- Ir2CoZn in P4mm, (110) surface, 3.8 Å film: GGA-PBEsol net magnetization 0.63 μB per atom
- NiPtO₃ in R3̄, no. 148, (112̄0) facet, 7.7 Å film: r²SCAN (remark: not the ground state) net magnetization 0.27 μB per atom
- NbFe₂In in Fm3̄m, no. 225, (110) facet, 4.3 Å film: HISS maximum atom-resolved spin moment 3.289 Bohr magnetons
- Al2C in P63/mmc, (11-20) surface, 9.3 Å film: r²SCAN E_vac − E_VBM 4.18 eV
- Cd₃ZnS₃Te in P1, no. 1: DFT-LDA calculated largest spacing between adjacent energy levels near the Fermi level 0.435 eV, calculated occupied-unoccupied gap 0.435 eV
- TiTa₃Mo₄ in P4/mmm, no. 123, neutral vacancy on the Ta sublattice (V_{Ta}) (site 1 of 3), 32-atom cell, from the pure elements: MACE-MPA-0 (machine-learned potential) E_form 4.48 eV
- Cs₃TlGa₂O₆ in C2/m, no. 12: r²SCAN B0 100 GPa
- MgCd₂STe₂ in Imm2, no. 44: HISS calculated energy gap 2.18 eV
- Ag₃ZnIn₃ in P6₃/mmc, no. 194, Ga incorporated on the Zn sublattice (Ga_{Zn}), 1 in 4: DFT-LDA density of states within about 0.4 eV of the Fermi energy 0.341 states/eV per atom
- SrZn₂GeSi in I4mm, no. 107: PET-OMAD-S (machine-learned potential) lowest Γ-point phonon frequency excluding acoustic modes (imaginary reported as negative) -33.41 1/cm
- Co₂NiB in I4̄, no. 82: GGA-PBEsol net magnetization 0.64 μB per atom
- Ru₂Co in P3̄m1, no. 164, (0001) facet, 18.9 Å film: optB88-vdW electron work function 5.20 eV
- Sc6Cu5Zn in Cmmm: r²SCAN density of states within about 0.4 eV of the Fermi energy 0.703 states/eV per atom
- RaHN in I4mm, no. 107, neutral H self-interstitial (Hᵢ), 24-atom cell: OFR2 net spin magnetisation per cell 1 Bohr magnetons, maximum atom-resolved spin moment 0.219 Bohr magnetons
- YHf₂N₃, (112̄0)-cut slab, about 10 Å thick (on the ordered crystal's own axes): r²SCAN density of states within about 0.2 eV of the Fermi energy 0.345 states/eV per atom
- ZrTiPdIn in P4mm, no. 99, (110) facet, 12.8 Å film: rev-vdW-DF2 (remark: doubtful: it includes the strain energy of another functional's geometry) surface energy per unit area 1.54 J/m^2